Computed values

According to DFT (r2SCAN), FeCo5In4 (space group P4/mmm) has a L* (CIELAB colour) of 78, an a* value of -4, a CIELAB b* of 5 and a C*ab of 6.

According to DFT (r2SCAN), La3CuO6 (space group Cmc21, no. 36) has an average on-site plus induced spin moment μs per Cu of 2 μB.

At the DFT (r2SCAN) level, AcIO5 (space group C2/c, no. 15) shows an E_above_hull of 48 meV atom⁻¹, a cohesion energy of 4.27 eV/atom, a mass density of 6.35 g cm⁻³ and an E_form (SOC) of -1.543 eV/atom.

According to DFT (r2SCAN), Sr2PtZn3Ge4 (space group P-4m2, no. 115) has a 4p orbital population per Ge atom (occupied states) of 3.5 and a mean energy of the filled germanium 4p states measured from the Fermi level of -3.00 eV.

At the r2SCAN+rVV10 level, PbLu2Te4 (space group P2/m) shows a hole effective mass at 6° from the a axis of 0.24 m0, a b-axis hole effective mass of 0.44 m0 and a hole effective mass at 6 degrees from the direction perpendicular to the ab plane of 4.4 m0.

According to DFT (r2SCAN), La2PdZn7 (space group P-4m2, no. 115) has a formation energy of -0.43 eV/atom.

According to DFT (r2SCAN), CdZn4S5 (space group P3m1) has a 4d orbital population per Cd atom (occupied states) of 10, a mean energy of the filled cadmium 4d states measured from the valence band edge of -7.94 eV, a 3d orbital population per Zn atom (occupied states) of 10, a mean energy of the filled zinc 3d states measured from the valence band edge of -6.42 eV, a 3p orbital population per S atom (occupied states) of 5.2 and a mean energy of the filled sulfur 3p states measured from the valence band edge of -2.77 eV.

According to DFT (r2SCAN), V2CrPtN (space group P4/mmm, no. 123) has a saturation magnetization of 0.003 T and a spin polarisation P(EF) of -38 %.

At the r2SCAN+rVV10 level, SnNTe (space group P21/c) shows a formation energy of -0.13 eV/atom.

At the DFT (r2SCAN) level, Li3Cu3MnO8 (space group R-3m, no. 166) shows a calculated E_gap of 0.96 eV.

According to r2SCAN+rVV10, Ca2La4As3N2 (space group I4/mmm, no. 139) has a formation energy of -1.47 eV/atom.

According to DFT (r2SCAN), MgZn2-type TmRe2 has a real dielectric function ε1(633 nm) of -7.5 and an ε2 at 633 nm of 31.

According to DFT (r2SCAN), YPu2F8 (space group C2/m, no. 12) has a formation energy of -4.07 eV/atom.

At the DFT (r2SCAN) level, EuRuRhGe2 (space group I-4m2, no. 119) shows a saturation magnetization of 0.87 T and a spin polarisation P(EF) of 42 %.

According to DFT (r2SCAN), YScAgZn (space group F-43m, no. 216) has an unscreened plasma energy of the conduction electrons of 4.59 eV, a lowest plasmon energy of 12.12 eV, a quasi-static Q_LSPR (−ε1/ε2) at 633 nm of 0.35, a percentage of solar radiation absorbed by an opaque slab of 46 %, a luminous transmittance of a 10 nm thick film of 47 % and an interband ε2 averaged over 800–2500 nm of 18.

At the DFT (r2SCAN) level, Bi6MgO4(PO4)4 (space group P-1, no. 2) shows a Bader volume averaged over Bi sites of 18.5 Å³, a Bader volume averaged over Mg sites of 5.5 Å³, a Bader volume averaged over P sites of 2.8 Å³ and a Bader volume averaged over O sites of 14.2 Å³.